Relaxed structures from a DFT study of Ir on Al's site in ScAl7N8 (Cm)

They can include metastable forms and reference structures, such as a clean host or a free molecule. Learned potentials proposed many of the starting structures, and made any amorphous part.

A periodic cell (Al27IrN32Sc4, atomic moments summing to 1.6 μB), relaxed in r2SCAN with forces of up to 0.21 eV/Å left:
64
Lattice="-5.0116 6.3218 5.4805 5.0116 6.3218 -5.4805 -5.0257 6.3218 -5.484" pbc="T T T"
Al 0.014 11.033 -8.22
N -0.634 9.48 -7.419
Al -2.511 9.441 -7.323
Ir -2.571 12.645 -7.344
N -0.492 12.645 -7.276
Al 0.022 6.323 -5.459
N 1.977 6.323 -5.47
Al -4.996 9.491 -5.46
N -3.044 9.485 -5.469
Sc 0.001 9.48 -5.485
N 2.066 9.508 -5.507
Sc -4.996 12.645 -5.461
Al -4.996 15.798 -5.46
N -3.044 15.804 -5.469
N -2.953 12.645 -5.266
Al -2.49 7.883 -4.553
Al 2.559 7.94 -4.585
N -0.617 7.809 -4.514
N -5.601 8 -4.5
N -5.61 10.973 -4.493
Al -2.45 11.041 -4.493
N -0.572 11.142 -4.479
Al -2.45 14.249 -4.493
N -5.61 14.316 -4.493
N -5.602 17.289 -4.5
N 1.875 4.552 -2.855
N 1.875 8.094 -2.855
Al 0.003 4.717 -2.768
Al 0.003 7.929 -2.768
N -3.078 4.744 -2.733
Al -4.997 7.934 -2.74
N -3.078 7.902 -2.733
Al -4.987 11.046 -2.735
N -3.084 11.033 -2.7
Al 0.036 11.085 -2.723
Al -4.987 14.243 -2.735
N -3.084 14.256 -2.7
N -0.545 6.323 -1.953
N -5.645 9.487 -1.938
N -0.638 12.644 -1.939
Al -2.447 3.176 -1.828
N -0.538 3.155 -1.821
Al -2.478 6.323 -1.842
Al -7.522 9.527 -1.843
Al -2.446 9.47 -1.828
N -0.537 9.491 -1.821
Al -7.452 12.645 -1.829
N -5.536 12.644 -1.828
Al -2.519 12.645 -1.848
N -3.026 6.323 0.005
Sc -5.011 9.488 -0.005
N -2.946 9.459 -0.026
N -7.983 12.644 -0.015
Sc -0.013 12.645 -0.006
Al -4.983 6.323 0.064
Al -2.465 4.732 0.944
Al -2.465 7.913 0.944
Al -2.453 11.028 0.895
Al -7.502 11.084 0.927
N -5.583 7.825 1.001
N -5.629 11.159 0.966
N -3.071 4.783 2.757
Al -4.975 7.882 2.758
N -3.071 7.862 2.757

A periodic cell (Al27IrN32Sc4, charge +2), relaxed in r2SCAN with forces of up to 0.15 eV/Å left:
64
Lattice="-5.0116 6.3218 5.4805 5.0116 6.3218 -5.4805 -5.0257 6.3218 -5.484" pbc="T T T"
Al 0.043 11 -8.244
N -0.638 9.482 -7.423
Al -2.498 9.413 -7.296
Ir -2.522 12.645 -7.336
N -0.511 12.645 -7.291
Al 0.018 6.323 -5.462
N 1.978 6.323 -5.47
Al -4.998 9.489 -5.461
N -3.043 9.482 -5.468
Sc -0.003 9.482 -5.487
N 2.063 9.491 -5.488
Al -4.996 15.801 -5.461
N -3.041 15.807 -5.468
N -2.945 12.644 -5.436
Al 2.573 7.923 -4.618
N -0.595 7.812 -4.502
Al -2.476 7.878 -4.549
N -5.605 7.995 -4.5
N -5.609 10.969 -4.494
Al -2.447 11.012 -4.498
N -0.587 11.15 -4.488
N -5.609 14.32 -4.494
Al -2.447 14.276 -4.497
N -5.605 17.295 -4.5
N 1.901 4.701 -2.762
N 1.901 7.946 -2.762
Al -4.968 7.968 -2.763
N -3.077 4.734 -2.727
Al -0.055 4.738 -2.745
N -3.076 7.911 -2.727
Al -0.055 7.908 -2.745
N -3.086 11.049 -2.724
Al -4.993 11.055 -2.735
Al 0.027 11.086 -2.726
Al -4.994 14.234 -2.735
N -3.087 14.24 -2.725
N -0.6 6.323 -1.937
N -5.649 9.486 -1.942
Al -2.511 12.645 -1.852
N -0.633 12.645 -1.938
Al -2.445 3.162 -1.825
N -0.53 3.158 -1.823
Al -2.505 6.323 -1.839
Al -2.445 9.484 -1.826
N -0.529 9.488 -1.823
Al -7.509 9.555 -1.815
Al -7.451 12.645 -1.832
N -5.541 12.644 -1.827
N -3.028 6.323 0.01
Sc -0.049 6.323 0.02
Sc -5.013 9.486 -0.006
N -2.947 9.477 -0.007
N -7.962 12.645 -0.013
Al -4.958 6.323 0.092
Al -2.464 4.725 0.944
Al -2.463 7.92 0.944
Al -2.439 11.044 0.863
Al -7.487 11.09 0.932
N -5.598 7.818 0.992
N -5.606 11.155 0.979
N -3.079 4.762 2.748
N -3.079 7.884 2.748
Al -4.985 7.882 2.755
Sc -4.999 6.323 5.468

A periodic cell (Al27IrN32Sc4, charge +4), relaxed in r2SCAN with forces of up to 0.17 eV/Å left:
64
Lattice="-5.0116 6.3218 5.4805 5.0116 6.3218 -5.4805 -5.0257 6.3218 -5.484" pbc="T T T"
Al 0.052 10.961 -8.25
N -0.658 9.47 -7.423
Al -2.51 9.374 -7.271
Ir -2.498 12.634 -7.304
N -0.571 12.635 -7.294
Al 0.018 6.313 -5.455
N 1.974 6.312 -5.468
Al -5.003 9.473 -5.453
N -3.051 9.464 -5.461
Sc 0.008 9.47 -5.489
N 2.074 9.479 -5.472
Sc -5.031 12.633 -5.456
N -2.815 12.638 -5.476
Al -5 15.794 -5.455
N -3.047 15.804 -5.462
Al 2.592 7.902 -4.635
N -0.58 7.806 -4.486
Al -2.474 7.865 -4.532
N -5.595 7.974 -4.493
Al -2.444 10.944 -4.461
N -5.589 10.971 -4.496
N -0.595 11.138 -4.492
N -5.589 14.297 -4.497
Al -2.442 14.322 -4.462
N -5.592 17.293 -4.495
Al -4.959 7.98 -2.767
N -3.074 4.723 -2.709
Al -0.093 4.729 -2.72
N 1.923 4.776 -2.748
N -3.073 7.899 -2.708
Al -0.089 7.895 -2.721
N 1.913 7.851 -2.748
N -3.092 11.035 -2.711
Al -4.997 11.051 -2.729
Al 0.021 11.079 -2.712
Al -4.999 14.214 -2.73
N -3.093 14.233 -2.711
N -0.601 6.312 -1.902
N -5.669 9.474 -1.943
N -0.636 12.634 -1.933
Al -2.44 3.147 -1.809
N -0.523 3.144 -1.816
Al -2.508 6.311 -1.82
Al -2.44 9.475 -1.809
N -0.523 9.48 -1.816
Al -7.522 9.57 -1.795
Al -7.45 12.634 -1.833
N -5.54 12.633 -1.817
Al -2.513 12.634 -1.845
N -3.021 6.312 0.025
Sc -5.005 9.476 -0.009
N -2.939 9.467 0.009
Sc -10.005 12.635 -0.02
N -7.932 12.633 -0.004
Al -4.923 6.312 0.142
Al -2.418 11.045 0.843
Al -7.485 11.08 0.948
Al -2.445 4.71 0.953
N -5.603 7.81 0.989
Al -2.445 7.915 0.953
N -5.59 11.142 0.995
N -3.086 4.751 2.746
N -3.085 7.874 2.746
Al -4.99 7.867 2.769

A periodic cell (Al27IrN32Sc4, charge +4, atomic moments summing to 1.6 μB), relaxed in r2SCAN with forces of up to 0.15 eV/Å left:
64
Lattice="-5.0116 6.3218 5.4805 5.0116 6.3218 -5.4805 -5.0257 6.3218 -5.484" pbc="T T T"
Al 0.055 10.954 -8.276
N -0.646 9.482 -7.419
Al -2.495 9.373 -7.271
Ir -2.514 12.644 -7.333
N -0.585 12.645 -7.301
Al 0.013 6.323 -5.471
N 1.968 6.323 -5.476
Al -5.004 9.491 -5.464
N -3.05 9.473 -5.465
Sc 0.007 9.485 -5.485
N 2.072 9.491 -5.486
N -2.894 12.645 -5.502
Al -5.004 15.799 -5.464
N -3.05 15.817 -5.465
Al 2.581 7.912 -4.664
N -0.581 7.814 -4.498
Al -2.47 7.869 -4.547
N -5.611 7.991 -4.508
N -5.601 10.972 -4.494
Al -2.446 10.962 -4.475
N -0.603 11.155 -4.496
N -5.601 14.317 -4.494
Al -2.446 14.327 -4.475
N -5.611 17.299 -4.508
Al -4.956 8.013 -2.795
N -3.079 4.738 -2.723
Al -0.102 4.742 -2.74
N 1.942 4.755 -2.723
N -3.079 7.908 -2.723
Al -0.102 7.904 -2.74
N 1.942 7.891 -2.722
N -3.09 11.047 -2.726
Al -4.996 11.064 -2.732
Al 0.022 11.09 -2.723
Al -4.996 14.226 -2.732
N -3.09 14.242 -2.727
N -0.603 6.323 -1.923
N -5.657 9.485 -1.938
Al -2.513 12.645 -1.857
N -0.638 12.645 -1.94
Al -2.448 3.16 -1.823
N -0.521 3.164 -1.827
Al -2.513 6.323 -1.831
Al -2.447 9.486 -1.823
N -0.521 9.482 -1.827
Al -7.506 9.594 -1.79
Al -7.452 12.645 -1.837
N -5.546 12.645 -1.83
N -3.027 6.323 0.013
Sc -0.065 6.323 0.028
Sc -5.004 9.483 -0.005
N -2.939 9.476 -0.005
Sc -10.009 12.645 -0.027
N -7.947 12.645 -0.014
Al -4.935 6.323 0.131
Al -2.431 11.055 0.817
Al -2.459 4.721 0.949
Al -2.458 7.924 0.949
Al -7.482 11.098 0.934
N -5.614 7.812 0.985
N -5.593 11.154 0.982
N -3.087 4.76 2.744
N -3.087 7.886 2.744
Al -4.99 7.877 2.757

A periodic cell (Al27IrN32Sc4, charge -2), relaxed in r2SCAN with forces of up to 0.27 eV/Å left:
64
Lattice="-5.0116 6.3218 5.4805 5.0116 6.3218 -5.4805 -5.0257 6.3218 -5.484" pbc="T T T"
Al 0.051 11.044 -8.235
N -0.628 9.494 -7.435
Al -2.507 9.544 -7.344
Al -2.506 15.746 -7.344
Ir -2.915 12.645 -6.946
Al -4.959 9.492 -5.467
N -3.013 9.488 -5.479
Sc 0.013 9.493 -5.503
N 2.08 9.504 -5.5
Al -4.959 15.797 -5.466
N -3.013 15.801 -5.479
N -3.098 12.645 -4.995
Al -2.442 7.893 -4.564
Al 2.568 7.911 -4.595
N -0.573 7.809 -4.548
N -5.588 7.993 -4.522
N -5.593 10.941 -4.494
Al -2.441 11.034 -4.469
N -0.559 11.15 -4.48
N -5.593 14.348 -4.494
Al -2.44 14.255 -4.469
N -5.588 17.296 -4.522
N 1.89 4.688 -2.885
N 1.89 7.958 -2.885
N -3.059 4.644 -2.801
Al -4.96 7.923 -2.755
N -3.059 8.002 -2.801
Al -4.96 11.036 -2.756
Al -4.96 14.253 -2.756
Al 0.009 4.827 -2.743
Al 0.009 7.819 -2.742
N -3.056 11.015 -2.666
Al 0.062 11.067 -2.728
N -3.056 14.274 -2.667
N -0.869 6.323 -2.029
N -5.639 9.473 -1.955
N -0.599 12.645 -1.951
Al -2.766 6.323 -1.872
N -5.518 12.645 -1.855
Al -2.487 12.645 -1.875
Al -2.404 3.188 -1.827
N -0.495 3.173 -1.825
N -5.011 6.323 -1.817
Al -2.403 9.458 -1.826
N -0.494 9.473 -1.824
Al -7.431 12.644 -1.838
Sc -0.101 6.323 -0.089
Al -4.942 6.323 0.035
Sc -4.998 9.475 -0.023
N -2.932 9.463 -0.02
Sc -10.017 12.645 -0.012
N -7.95 12.644 -0.021
Al -4.958 12.645 -0.008
N -3.01 12.645 -0.038
N -2.967 6.323 0.098
Al -7.454 11.074 0.916
Al -2.443 11.057 0.885
N -5.585 11.159 0.933
Al -2.434 4.719 0.964
N -5.57 7.818 1
Al -2.434 7.927 0.964
N -3.051 4.746 2.773
Al -4.949 7.901 2.752
N -3.051 7.899 2.773

A periodic cell (Al27IrN32Sc4, charge -2, atomic moments summing to 1.6 μB), relaxed in r2SCAN with forces of up to 0.27 eV/Å left:
64
Lattice="-5.0116 6.3218 5.4805 5.0116 6.3218 -5.4805 -5.0257 6.3218 -5.484" pbc="T T T"
Al 0.048 11.035 -8.218
N -0.62 9.476 -7.419
Al -2.499 9.473 -7.333
N -0.013 12.644 -7.285
Ir -2.905 12.645 -7.237
Sc -5.012 6.323 -5.473
Al 0.05 6.323 -5.468
N 2.005 6.323 -5.479
Al -4.965 9.495 -5.462
N -3.015 9.489 -5.478
Sc 0.02 9.488 -5.48
N 2.086 9.519 -5.51
Al -4.964 15.794 -5.462
N -3.015 15.8 -5.478
N -3.015 12.644 -5.167
Al -2.446 7.895 -4.552
Al 2.57 7.944 -4.582
N -0.577 7.805 -4.53
N -5.591 8.002 -4.506
N -5.577 10.965 -4.497
Al -2.449 11.054 -4.49
N -0.563 11.149 -4.473
Al -2.449 14.235 -4.489
N -5.577 14.324 -4.497
N -5.591 17.287 -4.506
N 1.864 4.533 -2.892
N 1.864 8.114 -2.892
N -3.069 4.64 -2.795
N -3.069 8.006 -2.795
Al 0.003 4.825 -2.724
Al 0.003 7.82 -2.724
Al -4.964 7.932 -2.738
Al -4.958 11.047 -2.749
N -3.056 11.04 -2.68
Al 0.061 11.069 -2.721
Al -4.958 14.242 -2.749
N -3.056 14.249 -2.68
N -0.9 6.323 -2.002
Al -2.785 6.323 -1.855
Al -7.51 9.495 -1.853
N -5.631 9.492 -1.939
N -0.6 12.645 -1.932
Al -2.41 3.178 -1.835
N -0.508 3.163 -1.813
Al -2.409 9.467 -1.835
N -0.507 9.483 -1.814
Al -7.431 12.645 -1.825
N -5.516 12.645 -1.837
Al -2.484 12.645 -1.849
Sc -0.031 6.323 -0.117
N -2.925 9.449 -0.03
Sc -4.992 9.479 0
N -7.958 12.645 -0.009
Al -4.939 6.323 0.054
N -2.99 6.323 0.106
Al -2.441 11.023 0.899
Al -7.458 11.072 0.928
Al -2.425 4.736 0.958
N -5.575 7.818 1.007
Al -2.425 7.91 0.958
N -5.589 11.163 0.951
N -3.047 4.777 2.772
Al -4.951 7.899 2.76
N -3.048 7.869 2.772

A periodic cell (Al27IrN32Sc4, charge -4), relaxed in r2SCAN with forces of up to 0.28 eV/Å left:
64
Lattice="-5.0116 6.3218 5.4805 5.0116 6.3218 -5.4805 -5.0257 6.3218 -5.484" pbc="T T T"
Al -0.045 11.062 -8.182
N -0.604 9.443 -7.416
Al -2.515 9.567 -7.275
N -0.233 12.662 -7.263
Al -2.514 15.792 -7.317
Ir -2.794 11.993 -7.042
Al 0.046 6.312 -5.451
Sc -5.031 6.353 -5.471
Sc -0.007 9.489 -5.477
N 2.059 9.518 -5.483
Al -4.979 15.783 -5.464
N -3.035 15.83 -5.454
N -3.055 9.328 -5.393
Al -4.962 9.493 -5.446
N -2.978 12.771 -5.076
Al -2.473 11.064 -4.675
Al -2.457 7.822 -4.515
N -0.587 7.793 -4.526
Al 2.525 7.929 -4.514
N -5.636 8.005 -4.475
N -5.604 10.965 -4.48
N -0.561 11.154 -4.468
N -5.582 14.31 -4.5
Al -2.424 14.313 -4.45
N -5.568 17.296 -4.525
N 1.808 4.276 -3.164
N -3.108 7.933 -2.764
N 1.842 8.108 -2.842
Al -4.963 14.234 -2.753
N -3.112 4.689 -2.738
Al -5.021 7.921 -2.704
Al 0.034 7.868 -2.742
Al -4.955 11.035 -2.744
N -3.059 11.025 -2.734
Al 0.055 11.082 -2.726
N -3.061 14.283 -2.656
Al 0.109 4.829 -2.647
N -0.826 6.385 -1.993
N -5.632 9.501 -1.89
Al -2.419 9.453 -1.9
Al -2.496 12.64 -1.898
N -0.609 12.656 -1.938
Al -2.434 3.196 -1.797
N -0.542 3.151 -1.783
Al -2.678 6.332 -1.825
N -0.518 9.504 -1.828
Al -7.434 12.641 -1.808
N -5.514 12.631 -1.824
Sc 0.078 6.277 -0.12
N -2.886 9.408 -0.121
N -7.98 12.612 0
N -3.011 12.637 -0.031
Al -5.004 6.343 0.051
N -3.034 6.32 0.087
Sc -4.935 9.542 0.059
Al -2.407 10.999 0.805
Al -2.452 4.739 0.97
N -5.545 7.873 1.027
Al -2.429 7.915 0.968
Al -7.486 11.079 0.967
N -5.634 11.195 1.004
N -3.05 4.779 2.791
N -3.034 7.847 2.8
Al -4.924 7.923 2.78

A periodic cell (Al27IrN32Sc4, charge -3, atomic moments summing to 0.8 μB), relaxed in r2SCAN with forces of up to 0.30 eV/Å left:
64
Lattice="-5.0116 6.3218 5.4805 5.0116 6.3218 -5.4805 -5.0257 6.3218 -5.484" pbc="T T T"
Al -0.058 11.06 -8.153
N -0.587 9.417 -7.412
Al -2.49 9.554 -7.274
Al -2.522 15.802 -7.327
Ir -2.577 12.022 -7.155
N -0.328 12.681 -7.219
Sc -4.873 12.604 -5.612
Al 0.028 6.317 -5.459
Sc 4.984 6.332 -5.455
Sc 0.013 9.478 -5.47
N 2.076 9.516 -5.488
Al -4.989 15.78 -5.454
N -3.043 15.817 -5.456
N -3.069 9.384 -5.406
Al -4.988 9.483 -5.441
N -2.899 12.731 -5.161
Al -2.432 11.054 -4.617
Al -2.485 7.848 -4.522
N -0.616 7.794 -4.526
Al 2.526 7.931 -4.51
N -5.631 7.999 -4.469
N -5.583 10.99 -4.503
N -0.539 11.141 -4.452
N -5.568 14.276 -4.518
Al -2.417 14.291 -4.465
N -5.596 17.279 -4.494
N 1.746 4.356 -3.072
Al 0.026 7.887 -2.755
N 1.827 8.121 -2.848
Al -4.959 11.041 -2.751
Al -4.961 14.216 -2.759
N -3.117 4.714 -2.729
Al -0.009 4.788 -2.729
Al -5.024 7.919 -2.695
N -3.105 7.92 -2.74
N -3.058 11.029 -2.725
Al 0.063 11.079 -2.708
N -3.06 14.266 -2.678
N -0.754 6.357 -1.994
N -5.639 9.504 -1.914
Al -2.429 9.46 -1.869
Al -2.494 12.64 -1.879
N -0.607 12.658 -1.928
Al -2.452 3.187 -1.806
N -0.554 3.161 -1.79
Al -2.61 6.329 -1.816
N -0.531 9.5 -1.814
Al -7.439 12.649 -1.808
N -5.52 12.628 -1.827
N -2.904 9.425 -0.075
Sc -4.966 9.519 0.025
N -8.002 12.629 -0.001
N -3.025 12.64 -0.017
Al -4.987 6.34 0.08
N -3.029 6.322 0.071
Al -2.443 11.012 0.849
Al -2.439 4.745 0.962
N -5.541 7.87 1.037
Al -2.424 7.902 0.964
Al -7.523 11.08 0.951
N -5.667 11.178 0.964
N -3.044 4.789 2.784
Al -4.925 7.922 2.787
N -3.028 7.865 2.795

A periodic cell (Al27IrN32Sc4, charge -1, atomic moments summing to 2.4 μB), relaxed in r2SCAN with forces of up to 0.16 eV/Å left:
64
Lattice="-5.0116 6.3218 5.4805 5.0116 6.3218 -5.4805 -5.0257 6.3218 -5.484" pbc="T T T"
Al 0.023 11.047 -8.21
N -0.638 9.48 -7.427
Al -2.519 9.46 -7.332
Ir -2.566 12.645 -7.294
N -0.32 12.644 -7.274
Al 0.026 6.323 -5.465
N 1.982 6.323 -5.47
Sc 4.992 6.323 -5.475
Al -4.994 9.493 -5.458
N -3.043 9.489 -5.47
Sc 0.002 9.488 -5.491
N 2.069 9.515 -5.505
Sc -4.973 12.644 -5.534
Al -4.994 15.796 -5.458
N -3.043 15.801 -5.471
N -2.973 12.645 -5.196
Al -2.486 7.889 -4.557
Al 2.549 7.943 -4.57
N -0.616 7.811 -4.534
N -5.607 8.003 -4.495
N -5.598 10.982 -4.503
Al -2.453 11.047 -4.483
N -0.57 11.143 -4.475
Al -2.453 14.243 -4.483
N -5.598 14.307 -4.503
N -5.608 17.286 -4.495
N 1.838 4.546 -2.865
N 1.838 8.1 -2.866
N -3.073 4.714 -2.751
Al -0.014 4.747 -2.765
N -3.073 7.932 -2.751
Al -0.014 7.898 -2.765
Al -4.988 7.92 -2.729
Al -4.984 11.048 -2.745
N -3.081 11.031 -2.684
Al 0.042 11.079 -2.722
Al -4.984 14.242 -2.745
N -3.081 14.258 -2.684
N -0.673 6.323 -1.987
Al -7.531 9.507 -1.852
N -5.649 9.488 -1.947
N -0.63 12.645 -1.936
Al -2.439 3.177 -1.826
N -0.536 3.153 -1.816
Al -2.555 6.323 -1.848
Al -2.439 9.469 -1.826
N -0.536 9.492 -1.816
Al -7.451 12.645 -1.826
N -5.536 12.645 -1.832
Al -2.514 12.645 -1.846
N -3.019 6.323 0.031
Sc -5.009 9.479 -0.01
N -2.943 9.452 -0.024
N -7.989 12.645 -0.013
Al -4.97 6.323 0.053
Al -2.451 4.741 0.944
Al -2.45 7.905 0.944
Al -2.463 11.025 0.911
Al -7.498 11.079 0.924
N -5.628 11.156 0.947
N -5.581 7.824 1.006
N -3.065 4.784 2.76
Al -4.969 7.888 2.759
N -3.065 7.862 2.76

A periodic cell (Al27IrN32Sc4, charge +1, atomic moments summing to 0.8 μB), relaxed in r2SCAN with forces of up to 0.15 eV/Å left:
64
Lattice="-5.0116 6.3218 5.4805 5.0116 6.3218 -5.4805 -5.0257 6.3218 -5.484" pbc="T T T"
Al 0.03 11.028 -8.236
N -0.635 9.491 -7.43
Al -2.503 9.449 -7.325
Ir -2.557 12.646 -7.297
N -0.502 12.646 -7.265
Al 0.025 6.324 -5.47
Al -4.989 9.495 -5.465
N -3.036 9.496 -5.478
Sc 0.004 9.48 -5.495
N 2.071 9.497 -5.5
Sc -5.025 12.645 -5.452
Al -4.989 15.795 -5.465
N -3.036 15.795 -5.477
N -2.926 12.645 -5.312
Al -2.483 7.883 -4.562
Al 2.573 7.922 -4.615
N -0.609 7.81 -4.518
N -5.594 7.997 -4.509
N -5.605 10.97 -4.495
Al -2.437 11.027 -4.483
N -0.567 11.142 -4.484
N -5.605 14.319 -4.494
Al -2.437 14.263 -4.482
N -5.594 17.293 -4.509
Al -0.02 4.74 -2.771
N 1.893 4.672 -2.843
Al -4.98 7.942 -2.755
Al -0.019 7.907 -2.77
N 1.894 7.976 -2.843
N -3.073 4.742 -2.737
N -3.072 7.906 -2.736
Al -4.986 11.046 -2.737
N -3.079 11.034 -2.708
Al 0.04 11.082 -2.728
Al -4.986 14.244 -2.737
N -3.08 14.257 -2.707
N -0.564 6.323 -1.938
N -5.646 9.479 -1.949
Al -2.51 12.645 -1.858
N -0.628 12.645 -1.949
Al -2.436 3.176 -1.828
N -0.52 3.165 -1.83
Al -2.487 6.323 -1.843
Al -7.514 9.52 -1.843
Al -2.436 9.472 -1.827
N -0.52 9.482 -1.83
Al -7.445 12.645 -1.838
N -5.534 12.645 -1.836
N -3.019 6.323 0.007
Sc -5.007 9.489 -0.014
N -2.94 9.471 -0.019
N -7.97 12.646 -0.025
N -3.03 12.646 -0.009
Al -4.961 6.324 0.081
Al -2.459 4.727 0.939
Al -2.459 7.92 0.939
Al -2.439 11.048 0.865
Al -7.494 11.087 0.918
N -5.579 7.828 0.996
N -5.62 11.16 0.961
N -3.068 4.763 2.748
N -3.069 7.883 2.748
Al -4.972 7.887 2.752
Sc -5.006 6.324 5.462

A periodic cell (Al27IrN32Sc4, charge +3, atomic moments summing to 0.8 μB), relaxed in r2SCAN with forces of up to 0.16 eV/Å left:
64
Lattice="-5.0116 6.3218 5.4805 5.0116 6.3218 -5.4805 -5.0257 6.3218 -5.484" pbc="T T T"
Al 0.042 10.986 -8.249
N -0.648 9.481 -7.424
Al -2.504 9.402 -7.291
Ir -2.519 12.645 -7.321
N -0.56 12.645 -7.292
Al 0.016 6.323 -5.465
N 1.973 6.323 -5.475
Al -5.002 9.485 -5.462
N -3.049 9.478 -5.471
Sc 0.003 9.481 -5.491
N 2.069 9.488 -5.484
N -2.871 12.645 -5.473
Al -5.002 15.804 -5.463
N -3.049 15.811 -5.471
Al 2.585 7.914 -4.632
N -0.589 7.814 -4.499
Al -2.477 7.875 -4.546
N -5.6 7.99 -4.501
N -5.599 10.977 -4.501
Al -2.443 10.978 -4.484
N -0.591 11.149 -4.495
N -5.6 14.313 -4.501
Al -2.443 14.312 -4.484
N -5.6 17.299 -4.501
N 1.908 4.751 -2.755
N 1.908 7.895 -2.756
Al -4.97 7.982 -2.768
N -3.08 4.735 -2.723
Al -0.077 4.739 -2.738
N -3.08 7.91 -2.723
Al -0.077 7.906 -2.738
N -3.093 11.048 -2.725
Al -4.999 11.059 -2.736
Al 0.02 11.089 -2.723
Al -4.999 14.231 -2.736
N -3.093 14.241 -2.725
N -0.603 6.323 -1.922
N -5.661 9.487 -1.943
Al -2.514 12.645 -1.854
N -0.637 12.645 -1.938
Al -2.446 3.16 -1.822
N -0.529 3.157 -1.824
Al -2.512 6.323 -1.835
Al -2.447 9.486 -1.822
N -0.53 9.489 -1.824
Al -7.516 9.565 -1.811
Al -7.452 12.645 -1.838
N -5.544 12.645 -1.829
N -3.025 6.323 0.013
Sc -0.026 6.323 0.019
Sc -5.009 9.486 -0.01
N -2.943 9.479 -0.003
Sc -10.016 12.644 -0.02
N -7.95 12.645 -0.015
Al -4.943 6.323 0.109
Al -2.427 11.053 0.849
Al -2.456 4.721 0.944
Al -2.456 7.924 0.945
Al -7.489 11.092 0.935
N -5.603 7.818 0.986
N -5.601 11.153 0.982
N -3.086 4.76 2.742
N -3.086 7.886 2.742
Al -4.991 7.878 2.757

A periodic cell (Al27IrN32Sc4), relaxed in r2SCAN with forces of up to 0.16 eV/Å left:
64
Lattice="-5.0116 6.3218 5.4805 5.0116 6.3218 -5.4805 -5.0257 6.3218 -5.484" pbc="T T T"
Al -0.007 11.069 -8.2
N -0.635 9.491 -7.43
Al -2.511 9.473 -7.328
Al -2.437 12.642 -7.277
N -0.538 12.642 -7.283
Al -4.999 9.423 -5.467
N -3.03 9.449 -5.461
Sc -0.021 9.364 -5.471
N 2.045 9.445 -5.478
N -2.956 12.643 -5.46
N -3.031 15.835 -5.461
Al -5 15.861 -5.466
Sc -5.037 12.641 -5.355
Al -2.448 11.064 -4.555
Al -2.448 14.221 -4.554
N -5.604 7.906 -4.516
Al -2.455 7.911 -4.464
Al 2.515 7.866 -4.545
N -5.628 10.879 -4.533
N -0.569 11.119 -4.527
N -5.628 14.404 -4.533
N -5.604 17.379 -4.516
N -0.62 7.804 -4.273
Al -4.951 10.968 -2.812
N -3.056 11.029 -2.751
Al 0.004 11.065 -2.755
Al -4.95 14.316 -2.812
N -3.056 14.254 -2.75
N -3.111 4.739 -2.692
N 1.964 4.763 -2.695
Al -5.018 7.893 -2.72
N -3.111 7.902 -2.692
N 1.964 7.878 -2.695
Al 0.068 4.78 -2.6
Al 0.068 7.86 -2.6
N -5.575 12.642 -2.237
N -5.646 9.471 -1.95
Al -7.453 12.642 -1.988
N -0.627 12.642 -1.926
N -0.529 3.145 -1.808
Al -2.444 3.159 -1.811
Al -2.499 6.32 -1.801
N -0.609 6.32 -1.794
Al -7.522 9.489 -1.847
Al -2.444 9.482 -1.811
N -0.529 9.495 -1.808
Al -2.535 12.641 -1.847
Ir -5.334 12.642 -0.221
Sc -9.869 12.642 -0.051
N -7.699 12.641 -0.068
Al -4.974 6.32 0.028
N -3.027 6.321 0.044
N -2.967 9.518 0.002
Sc -5.033 9.598 0.009
N -3.118 12.642 -0.034
Al -2.482 4.689 0.927
Al -2.482 7.952 0.928
Al -2.496 11.096 0.935
N -5.58 7.843 0.953
Al -7.467 11.05 1.017
N -5.632 11.158 1.208
N -3.104 4.733 2.737
Al -5.007 7.897 2.725
N -3.104 7.907 2.737

A periodic cell (Al27IrN32Sc4, atomic moments summing to 1.6 μB), relaxed in r2SCAN with forces of up to 0.19 eV/Å left:
64
Lattice="-5.0116 6.3218 5.4805 5.0116 6.3218 -5.4805 -5.0257 6.3218 -5.484" pbc="T T T"
Al -0.008 11.063 -8.209
N -0.645 9.485 -7.442
Al -2.519 9.473 -7.327
Al -2.443 12.642 -7.285
N -0.538 12.642 -7.287
Al -5.007 9.439 -5.463
Sc -0.002 9.446 -5.493
N -3.05 9.469 -5.467
N 2.066 9.462 -5.476
N -2.97 12.642 -5.471
Al -5.008 15.845 -5.462
N -3.05 15.815 -5.467
Sc -5.045 12.642 -5.426
N -5.6 7.915 -4.518
Al -2.463 7.948 -4.475
Al 2.525 7.881 -4.544
N -5.619 10.912 -4.532
Al -2.462 11.074 -4.549
N -0.582 11.148 -4.51
Al -2.462 14.211 -4.548
N -5.619 14.371 -4.531
N -5.6 17.369 -4.518
N -0.626 7.937 -4.319
Al -4.962 10.992 -2.796
Al -4.962 14.293 -2.796
N -3.112 4.731 -2.698
N 1.959 4.759 -2.705
Al -5.019 7.899 -2.729
N -3.112 7.91 -2.698
N 1.959 7.882 -2.704
N -3.063 11.033 -2.74
Al 0.002 11.074 -2.743
N -3.063 14.251 -2.739
Al 0.067 4.749 -2.639
Al 0.067 7.891 -2.639
N -5.57 12.642 -2.173
N -5.656 9.477 -1.962
N -0.617 6.32 -1.882
Al -7.433 12.642 -1.95
N -0.631 12.642 -1.902
N -0.528 3.14 -1.801
Al -2.438 3.156 -1.814
Al -2.508 6.32 -1.823
Al -7.53 9.49 -1.846
Al -2.438 9.484 -1.814
N -0.527 9.5 -1.8
Al -2.539 12.642 -1.833
Ir -5.286 12.642 -0.102
Al -4.977 6.32 0.029
N -3.024 6.32 0.03
Sc -5.014 9.517 -0.013
N -2.946 9.5 0.004
Sc -9.858 12.642 -0.037
N -7.687 12.642 -0.025
N -3.096 12.642 -0.002
Al -2.471 4.705 0.938
Al -2.471 7.936 0.938
Al -2.487 11.081 0.936
N -5.594 7.814 0.971
Al -7.475 11.014 1.005
N -5.638 11.025 1.161
N -3.103 4.744 2.748
Al -5.01 7.888 2.738
N -3.103 7.896 2.748
